First-principles data

BaAgZn2 intermetallic (space group R-3m) was studied in DFT (r2SCAN), where its mean atomic volume equals 25.7 A^3/atom. Within DFT (r2SCAN), lithium strontium silver phosphide (LiSr2AgP2) (space group Pmma) is found to have a total-energy difference E − E(ordered P-6m2) of 0.413 meV per atom. ordered In0.5Ga0.5As (space group R-3m) was studied in CHGNet 0.3.0 (machine-learned potential), where its mean atomic volume equals 22.1 A^3/atom. Within SG4, Pt2Ga2Sn intermetallic (space group P-3m1) is found to have a density of states within about 0.2 eV of the Fermi energy of 0.237 states/eV per atom. In4AsP3S8Se8 (space group C2) was studied in DFT-PBEsol, where its mean atomic volume equals 25.9 A^3/atom. Cu3ZnAl2 intermetallic (space group Immm) was studied in PET-MAD-S 1.6 (machine-learned potential), where its mean atomic volume equals 12.7 A^3/atom. InSbSeTe2 (space group R-3m) (R-3m order with 33% unlike pairs) was studied in rev-vdW-DF2 (remark: doubtful: the gap is so narrow that the bands may be crossed or inverted), where its computed bandgap energy equals 0.13 eV. Within DFT (r2SCAN), NbW2Ge2Si4 (space group Fmm2) (-1.5% uniaxial strain along [010]) is found to have a distance from silicon to the furthest atom in its first coordination sphere of 2.708 Å and an average Poisson strain of 0.295 %. Within DFT (r2SCAN), wurtzite SiC (started as wurtzite) is found to have an εs of 10.0. When SiC (6H, P63mc) is measured, the static permittivity is 9.7 (298 K). barium titanium selenide (BaTiSe3) (space group P3m1) (+3% shear strain between [0001] and [11-20]) was studied in DFT-PBEsol, where its average nearest-neighbour interatomic distance equals 2.682 Å, its smallest first-neighbour distance of barium equals 3.107 Å and its distance from barium to the furthest atom in its first coordination sphere equals 3.380 Å. Within DFT (r2SCAN), SrCu3Ge4O12 (space group Im-3) is found to have a ΘD (elastic) of 709.6 K. MnGaSn intermetallic (space group I4/mmm) (no spin) was studied in WC, where its density of states within about 0.4 eV of the Fermi energy equals 1.127 states/eV per atom.